Task: estimate the r²SCAN result for the (11-1) facet of SrCu4Zn2 (space group P21/c).
Answer: surface energy 0.96 J/m²

Q: What does r2SCAN's bands fitted to HSE06's (with spin-orbit coupling) give for Ag2InGaTe4 (space group I-4) (temperature: 900, bands: hse06, carriers: holes, doping: 19)?
A: The band gap of the bands used, in HSE06 with spin-orbit coupling is 0.93 eV.